Calculated properties

When C on O's site next to Y on Zr's site in monoclinic ZrO2 (P21/c) (charge +2, spin 1/2, on the O site with 3 Zr at a mean 2.09 Å, about C1 symmetry, nucleus: Zr with 7 O at 2.10 to 2.23 Å, 2.93 Å from the atom with the most spin) is calculated with HSE, the quadrupole coupling eQVzz/h of ⁹¹Zr is 21.6 MHz, the field-gradient asymmetry η is 0.47, the net spin on the atom (in its Voronoi cell) is 0.011 electrons, the net s spin on the atom (in its PAW sphere) is 0.002 electrons, the net p spin on the atom (in its PAW sphere) is 0.001 electrons and the net d spin on the atom (in its PAW sphere) is 0.007 electrons.